DFT results

| Formula | System | Functional | Remark | Mean optical permittivity |
|---|---|---|---|---|
| tetragonal P42/nmc HfO₂ with Mg substituting 3.12% of the cation sites and charge-compensating vacancies on 1.56% of the O sites | clamped to the polar phase's (111) plane at -1% biaxial strain, in its own lowest orientation, one quasi-random Hf31MgO63 cell | r2SCAN meta-GGA | not checked against measurements; the tetragonal cell is distorted, and is tetragonal only on average | 4.66 |
| polar orthorhombic (Pca21) HfO₂ with Y on 6.25% of the cation sites and Ta on 6.25% of the cation sites | stress-free, one quasi-random Hf28Y2Ta2O64 cell | DFT-LDA | not checked against measurements | 5.19 |
| tetragonal P42/nmc HfO₂ with La and Nb substituting 6.25% and 6.25% of the cations, respectively | clamped to the polar phase's (001) plane at -2% biaxial strain, in its own lowest orientation, one quasi-random Hf28La2Nb2O64 cell | r2SCAN meta-GGA | not checked against measurements; the tetragonal cell is distorted, and is tetragonal only on average | 4.72 |
| tetragonal P42/nmc Hf₀.₅Zr₀.₅O₂ with Al substituting 6.25% of the cation sites and charge-compensating vacancies on 1.56% of the O sites | clamped to the polar phase's (111) plane at -1% biaxial strain, in its own lowest orientation, one quasi-random Hf15Zr15Al2O63 cell | DFT-LDA | not checked against measurements; the tetragonal cell is distorted, and is tetragonal only on average | 5.23 |
| layer-doped t-ZrO₂ (P42/nmc, La cation fraction 6.25%, adjacent cation planes parallel to the polar phase's ac plane filled in succession, charge compensated by vacancies on 1.56% of the O sublattice) | stress-free, Zr30La2O63 cell | HSE06 hybrid DFT | not checked against measurements; the tetragonal cell is distorted, and is tetragonal only on average | 4.68 |
| silicon-doped tetragonal-phase HfO₂ (P42/nmc), doping level 6.25% of cation sites | clamped to the polar phase's (111) plane at +1% biaxial strain, in its own lowest orientation, one quasi-random Hf30Si2O64 cell | r2SCAN meta-GGA | not checked against measurements; the tetragonal cell is distorted, and is tetragonal only on average | 4.59 |
| Lu/Nb co-substituted ZrO₂ (monoclinic, P21/c) with cation fractions of 12.5% and 12.5%, respectively | stress-free, one quasi-random Zr24Lu4Nb4O64 cell | r²SCAN+rVV10 | not checked against measurements | 5.01 |
| tetragonal P42/nmc ZrO₂ with Sc substituting 6.25% of the cation sites and charge-compensating vacancies on 1.56% of the O sites | clamped to the polar phase's (001) plane at -2% biaxial strain, in its own lowest orientation, one quasi-random Zr30Sc2O63 cell | DFT-LDA | not checked against measurements | 5.56 |
| polar Pca2₁ phase of Hf₀.₅Zr₀.₅O₂ with 3.12 cat.% Ta and N on 1.56% of anion sites | stress-free, one quasi-random Zr16Hf15TaO63N cell | r²SCAN+rVV10 | not checked against measurements | 4.99 |
| polar orthorhombic (Pca21) Hf0.5Zr0.5O2 with Sr on 9.38% of the cation sites and compensating vacancies on 4.69% of the O sites | stress-free, one quasi-random Zr15Hf14Sr3O61 cell | DFT-LDA | not checked against measurements | 5.10 |
| polar orthorhombic (Pca21) ZrO2 with Al on 6.25% of the cation sites and Ta on 6.25% of the cation sites | stress-free, one quasi-random Zr28Al2Ta2O64 cell | HSE06 hybrid DFT | not checked against measurements | 4.63 |
| zirconium-doped HfO₂ in the monoclinic P21/c structure (25% of cation sites, layer-by-layer filling of adjoining cation planes perpendicular to the ferroelectric phase's a axis) | stress-free, Hf24Zr8O64 cell | r2SCAN meta-GGA | not checked against measurements | 4.63 |
| tetragonal P42/nmc Hf₀.₅Zr₀.₅O₂ with Sr substituting 3.12% of the cation sites and charge-compensating vacancies on 1.56% of the O sites | clamped to the polar phase's (111) plane at +3% biaxial strain, in its own lowest orientation, one quasi-random Zr16Hf15SrO63 cell | r²SCAN+rVV10 | not checked against measurements; the tetragonal cell is distorted, and is tetragonal only on average | 4.78 |
| monoclinic HfO₂ of space group P21/c doped with La (6.25% of cation sites) and Gd (6.25% of cation sites), compensated by vacancies on 3.12% of O sites | stress-free, one quasi-random Hf28La2Gd2O62 cell | DFT-LDA | not checked against measurements | 4.93 |
| tetragonal P42/nmc Hf₀.₅Zr₀.₅O₂ with Sc substituting 6.25% of the cation sites and charge-compensating vacancies on 1.56% of the O sites | clamped to the polar phase's (111) plane at +1% biaxial strain, in its own lowest orientation, one quasi-random Hf15Zr15Sc2O63 cell | r²SCAN+rVV10 | not checked against measurements; the tetragonal cell is distorted, and is tetragonal only on average | 4.86 |
| tetragonal P42/nmc HfO₂ with Nd substituting 18.8% of the cation sites and charge-compensating vacancies on 4.69% of the O sites | stress-free, one quasi-random Hf26Nd6O61 cell | HSE06 hybrid DFT | not checked against measurements; the tetragonal cell is distorted, and is tetragonal only on average; nearer to cubic than to tetragonal | 4.33 |